LAK ΔSCF on r²SCAN geometries gives a hydroxyl's O at interstitial H (charge +1) in InGaZnO₄ with an amorphous structure (remark: a learned potential made the glass; without the cell's charged background, about 0.2 eV higher per unit of positive charge; some sites aren't minima in HSE06; some sites include a lasting rearrangement of the glass) a core-level O 1s binding-energy shift (relative to its element's mean in the defect-free film, mean over 61 sites) of 1.56 eV, a core-level O 1s binding-energy shift (relative to its element's mean in the defect-free film, lowest of 61 sites) of 0.70 eV, a core-level O 1s binding-energy shift (relative to its element's mean in the defect-free film, highest of 61 sites) of 2.47 eV, a core-level O 1s binding-energy shift (relative to its element's mean in the defect-free film, mean over the 4 sites where it's bonded to 1 Ga and 1 Zn) of 1.56 eV, a core-level O 1s binding-energy shift (relative to its element's mean in the defect-free film, mean over the 7 sites where it's bonded to 1 Ga and 2 Zn) of 1.64 eV and a core-level O 1s binding-energy shift (relative to its element's mean in the defect-free film, mean over the 6 sites where it's bonded to 2 In and 1 Ga) of 1.87 eV.